Computed values

ordered Mg$_{0.5}$Cd$_{0.25}$Zn$_{0.25}$S (I$\bar{4}$2m, no. 121), missing magnesium atom by hybrid DFT (HSE06) → (2+/4+) thermodynamic transition level above the valence band edge 0.13 eV, (2+/4+) thermodynamic transition level below the conduction band edge 3.33 eV, (0/2+) thermodynamic transition level above the valence band edge 1.03 eV, (0/2+) thermodynamic transition level below the conduction band edge 2.43 eV, (2-/0) thermodynamic transition level above the valence band edge 1.58 eV, (2-/0) thermodynamic transition level below the conduction band edge 1.88 eV
monoclinic HfO2 (P21/c), In on Hf's site next to La on Hf's site by hybrid DFT (HSE06) (remark: the host may rearrange around In_Hf–La_Hf(+2); the host may rearrange around In_Hf–La_Hf(+1); a lower state of In_Hf–La_Hf(+1) may be missing) → (+/2+) thermodynamic transition level above the valence band edge 0.21 eV, (+/2+) thermodynamic transition level below the conduction band edge 5.48 eV
KNa$_2$O(OH) (I4mm, no. 107), barium on the potassium site by hybrid DFT (HSE06) → (0/+) thermodynamic transition level above the valence band edge 3.80 eV, (0/+) thermodynamic transition level below the conduction band edge 0.04 eV
CdZn3Se4 (P-43m), interstitial Zn by r2SCAN with HSE06 band edges (remark: further charges may be stable) → (+/2+) thermodynamic transition level above the valence band edge 2.02 eV, (+/2+) thermodynamic transition level below the conduction band edge 0.08 eV, (0/+) thermodynamic transition level above the valence band edge 2.08 eV, (0/+) thermodynamic transition level below the conduction band edge 0.02 eV
B-Nb$_2$O$_5$, fluorine on the oxygen site, on the 8f position with (x, y, z) = (0.11, 0.45, 0.97) by hybrid DFT (HSE06) (remark: further charges may be stable) → (0/+) thermodynamic transition level above the valence band edge 3.65 eV, (0/+) thermodynamic transition level below the conduction band edge 0.45 eV
ZrGeTe4 (Cmc21), N on Te's site, site 4a at 0 0.22 0.42 by r2SCAN+rVV10 with HSE06 band edges → (-/0) thermodynamic transition level above the valence band edge 0.02 eV, (-/0) thermodynamic transition level below the conduction band edge 0.72 eV
α-Bi$_2$O$_2$(SeO$_3$), sulfur on the oxygen site, 8d: 0.42, 0.15, 0.17 by hybrid DFT (HSE06) → (2-/0) thermodynamic transition level above the valence band edge 2.89 eV, (2-/0) thermodynamic transition level below the conduction band edge 1.17 eV
Ca3InP3 (Pnma), P on In's site by r2SCAN with HSE06 band edges (remark: further charges may be stable) → (0/2+) thermodynamic transition level above the valence band edge 0.66 eV, (0/2+) thermodynamic transition level below the conduction band edge 1.02 eV, (-/0) thermodynamic transition level above the valence band edge 1.13 eV, (-/0) thermodynamic transition level below the conduction band edge 0.55 eV, (2-/-) thermodynamic transition level above the valence band edge 1.28 eV, (2-/-) thermodynamic transition level below the conduction band edge 0.39 eV
AgInGeTe4 (I-4), Ag vacancy by DD-RSH-CAM → (-/0) thermodynamic transition level above the valence band edge 0.03 eV, (-/0) thermodynamic transition level below the conduction band edge 1.37 eV
ordered Hg$_{0.5}$Cd$_{0.5}$S (Pmn2$_1$, no. 31), sulfur-on-cadmium antisite defect by hybrid DFT (HSE06) (remark: further charges may be stable) → (+/2+) thermodynamic transition level above the valence band edge 0.11 eV, (+/2+) thermodynamic transition level below the conduction band edge 1.13 eV, (0/+) thermodynamic transition level above the valence band edge 0.84 eV, (0/+) thermodynamic transition level below the conduction band edge 0.40 eV
T2-MgAl2C2 (P-3m1), Li on Mg's site by DD-RSH-CAM → (-/0) thermodynamic transition level above the valence band edge 0.02 eV, (-/0) thermodynamic transition level below the conduction band edge 2.61 eV
CuMg$_2$AlSe$_4$ (I$\bar{4}$2m, no. 121), erbium on the copper site by r2SCAN with HSE06 band edges (remark: 4f levels left out) → (+/2+) thermodynamic transition level above the valence band edge 1.77 eV, (+/2+) thermodynamic transition level below the conduction band edge 0.94 eV
Tm$_6$UO$_{12}$ (R$\bar{3}$, no. 148), zirconium on the thulium site by r2SCAN with HSE06 band edges (remark: further charges may be stable; Its formation energy is below zero at every Fermi level, so either the crystal takes up this defect in bulk, or a competing phase that would limit it isn't listed; 4f levels left out) → (0/+) thermodynamic transition level above the valence band edge 2.68 eV, (0/+) thermodynamic transition level below the conduction band edge 1.04 eV
Sr$_2$ZnP$_2$ (Cmc2$_1$, no. 36), zinc-on-phosphorus antisite defect, crystallographic site 4a located at 0, 0.17, 0.72 by r2SCAN+rVV10 with HSE06 band edges (remark: further charges may be stable) → (2-/-) thermodynamic transition level above the valence band edge 1.46 eV, (2-/-) thermodynamic transition level below the conduction band edge 0.08 eV
Na2AuSb (Cmcm), interstitial H by r2SCAN+rVV10 with HSE06 band edges (remark: further charges may be stable) → (-/+) thermodynamic transition level above the valence band edge 0.61 eV, (-/+) thermodynamic transition level below the conduction band edge 0.06 eV
BaYAgSe$_3$ (Cmcm, no. 63), missing selenium atom, on the 8f position with (x, y, z) = (0, 0.36, 0.05) by r2SCAN+rVV10 with HSE06 band edges (remark: further charges may be stable) → (+/2+) thermodynamic transition level above the valence band edge 0.67 eV, (+/2+) thermodynamic transition level below the conduction band edge 1.41 eV, (0/+) thermodynamic transition level above the valence band edge 1.03 eV, (0/+) thermodynamic transition level below the conduction band edge 1.04 eV
Ba5SrO6 (C2/m), K on Ba's site, site 4g at 0 0.34 0 by r2SCAN with HSE06 band edges (remark: further charges may be stable) → (-/0) thermodynamic transition level above the valence band edge 0.49 eV, (-/0) thermodynamic transition level below the conduction band edge 2.99 eV
ordered W$_{0.5}$Mo$_{0.5}$Se$_2$ (P$\bar{6}$m2, no. 187), missing molybdenum atom by hybrid DFT (HSE06) → (0/+) thermodynamic transition level above the valence band edge 0.05 eV, (0/+) thermodynamic transition level below the conduction band edge 1.37 eV, (-/0) thermodynamic transition level above the valence band edge 0.40 eV, (-/0) thermodynamic transition level below the conduction band edge 1.02 eV, (2-/-) thermodynamic transition level above the valence band edge 1.06 eV, (2-/-) thermodynamic transition level below the conduction band edge 0.35 eV
MgCuP (Pnma), O on P's site by r2SCAN with HSE06 band edges → (0/+) thermodynamic transition level above the valence band edge 0.37 eV, (0/+) thermodynamic transition level below the conduction band edge 0.12 eV, (-/0) thermodynamic transition level above the valence band edge 0.45 eV, (-/0) thermodynamic transition level below the conduction band edge 0.04 eV
CaCu$_2$S$_2$ (P$\bar{3}$m1, no. 164), missing sulfur atom by hybrid DFT (HSE06) (remark: further charges may be stable) → (0/2+) thermodynamic transition level above the valence band edge 0.45 eV, (0/2+) thermodynamic transition level below the conduction band edge 1.97 eV, (-/0) thermodynamic transition level above the valence band edge 2.33 eV, (-/0) thermodynamic transition level below the conduction band edge 0.09 eV
ZnIn2SnP4 (I-42m), Al on Zn's site by hybrid DFT (HSE06) → (0/+) thermodynamic transition level above the valence band edge 1.46 eV, (0/+) thermodynamic transition level below the conduction band edge 0.00 eV
alpha-quartz SiO$_2$, lithium interstitial adjacent to magnesium on the silicon site by hybrid DFT (HSE06) → (0/+) thermodynamic transition level above the valence band edge 1.14 eV, (0/+) thermodynamic transition level below the conduction band edge 6.64 eV, (-/0) thermodynamic transition level above the valence band edge 2.00 eV, (-/0) thermodynamic transition level below the conduction band edge 5.78 eV
BaTi2O5 (Pnma), N on O's site, site 4c at 0.33 0.25 0.07 by hybrid DFT (HSE06) (remark: further charges may be stable) → (+/3+) thermodynamic transition level above the valence band edge 1.71 eV, (+/3+) thermodynamic transition level below the conduction band edge 2.83 eV, (-/+) thermodynamic transition level above the valence band edge 2.04 eV, (-/+) thermodynamic transition level below the conduction band edge 2.49 eV
paracelsian-type SrGa$_2$Si$_2$O$_8$, gallium-on-silicon antisite defect, 4e site (0.06, 0.08, 0.74) by r2SCAN with HSE06 band edges (remark: further charges may be stable) → (-/0) thermodynamic transition level above the valence band edge 2.13 eV, (-/0) thermodynamic transition level below the conduction band edge 3.84 eV
C$_4$H$_7$ClN$_2$Na$_2$O$_4$S (Imma, no. 74), missing nitrogen atom by r2SCAN+rVV10 with HSE06 band edges → (0/+) thermodynamic transition level above the valence band edge 1.21 eV, (0/+) thermodynamic transition level below the conduction band edge 2.64 eV, (-/0) thermodynamic transition level above the valence band edge 2.77 eV, (-/0) thermodynamic transition level below the conduction band edge 1.08 eV
Ag$_2$CdSnSe$_2$S$_2$ (Fmm2, no. 42), nitrogen on the selenium site by r2SCAN+rVV10 with HSE06 band edges → (-/0) thermodynamic transition level above the valence band edge 0.61 eV, (-/0) thermodynamic transition level below the conduction band edge 0.30 eV
Mg$_2$Al$_2$S$_5$ (P$\bar{3}$m1, no. 164), sulfur interstitial by r2SCAN+rVV10 with HSE06 band edges (remark: further charges may be stable) → (2-/0) thermodynamic transition level above the valence band edge 1.70 eV, (2-/0) thermodynamic transition level below the conduction band edge 1.24 eV
CaCrO4 (I41/amd), Dy on Ca's site by hybrid DFT (HSE06) (remark: further charges may be stable; 4f levels left out) → (0/+) thermodynamic transition level above the valence band edge 2.89 eV, (0/+) thermodynamic transition level below the conduction band edge 0.81 eV
Li4GeO4 (Cmcm), Mg on Li's site, site 8e at 0.16 0 0 by r2SCAN with HSE06 band edges → (-/+) thermodynamic transition level above the valence band edge 5.58 eV, (-/+) thermodynamic transition level below the conduction band edge 0.61 eV
BaGa$_4$O$_7$ (Pmn2$_1$, no. 31), potassium on the barium site by hybrid DFT (HSE06) (remark: further charges may be stable) → (-/0) thermodynamic transition level above the valence band edge 0.82 eV, (-/0) thermodynamic transition level below the conduction band edge 3.76 eV
BaTe (P6$_3$/mmc, no. 194), nitrogen on the tellurium site by hybrid DFT (HSE06) → (+/2+) thermodynamic transition level above the valence band edge 0.01 eV, (+/2+) thermodynamic transition level below the conduction band edge 1.99 eV
Cs3Tb2DyS6 (C2/m), S vacancy, site 4i at 0.23 0 0.68 by hybrid DFT (HSE06) (remark: further charges may be stable; 4f levels left out) → (+/2+) thermodynamic transition level above the valence band edge 2.05 eV, (+/2+) thermodynamic transition level below the conduction band edge 0.95 eV, (0/+) thermodynamic transition level above the valence band edge 2.97 eV, (0/+) thermodynamic transition level below the conduction band edge 0.02 eV